{"compound": "PtFeF₆", "space_group": "P3̄1c", "method": "DFT-PBEsol", "formation energy [eV per atom]": -1.60}
{"compound": "BaLa2FeS5", "space_group": "I4/mcm", "system": "spins ferromagnetic", "method": "DFT-r2SCAN", "largest spin moment on one atom [μB]": 3.330}
{"compound": "CsInMo2O8", "space_group": "P-3m1", "system": "+2.4% uniaxial strain along [11-20]", "method": "DFT-r2SCAN", "remark": "doubtful", "hole mass (harmonic mean over directions) [m_e]": 3.709}
{"compound": "B₆As₅Sb", "space_group": "Cm", "method": "SCAN+rVV10", "calculated band gap [eV]": 1.06}
{"compound": "Al₃B₃N₄As₂", "space_group": "P3m1", "system": "(0001) biaxial strain, ε = -0.5%", "method": "DFT (LDA)", "calculated band gap [eV]": 0.00}
{"compound": "POBr3", "space_group": "Aem2", "method": "r2SCAN+D3(BJ)", "calculated band gap [eV]": 3.43}
{"compound": "Mo₃NbHf₂", "space_group": "R3̄m", "method": "r2SCAN+rVV10", "volume [Å³ per atom]": 18.2}
{"compound": "Ni₇Pd₅", "space_group": "Cmmm", "system": "using the Co₅Ni₇ cell parameters", "method": "DFT-r2SCAN", "bulk modulus [GPa]": 437}
{"compound": "CdLi₂SiTe₄", "space_group": "I4̄2m", "system": "-1.5% strain applied along the [001] axis", "method": "DFT-HSE06", "mean transverse strain [%]": 0.449}
{"compound": "PtSnTiS₆", "space_group": "P3m1", "system": "(0001) biaxial strain, ε = +0.8%", "method": "rev-vdW-DF2", "energy relative to the unstrained cell [meV/atom]": 1.318, "mean in-plane stress, positive in tension [GPa]": 1.316}
{"compound": "strontium oxide", "space_group": "P6₃/mmc", "system": "(112̄0) biaxial strain, ε = +1%", "method": "HSE06+BSE", "median energy of the optical transitions [eV]": 7.740}
{"compound": "GeAs₂S₂Te₂", "space_group": "Imm2", "method": "DFT-r2SCAN", "formation energy [eV per atom]": 0.05}
{"compound": "Cu₆Ir", "space_group": "R3̄m", "system": "+1% uniaxial deformation along [0001], cell otherwise fixed", "method": "DFT-PBEsol", "density of states within about 0.2 eV of the Fermi level [states/eV per atom]": 0.411, "energy relative to the unstrained cell [meV/atom]": 1.041, "uniaxial stress, positive in tension [GPa]": 3.299}
{"compound": "Ta5Cr4", "space_group": "I4/mmm", "system": "-2% biaxial strain in the (110) plane", "method": "DFT-r2SCAN", "calculated band gap [eV]": 0.00}
{"compound": "Na₆AsPS₈", "space_group": "Pm", "system": "-2% strain applied along the [001] axis", "method": "vdW-DF-cx", "remark": "doubtful", "electron effective mass [electron masses]": 2.07}
{"compound": "Ru₃ScZr₂", "space_group": "Immm", "method": "DFT-PBEsol", "formation energy [eV per atom]": -0.39}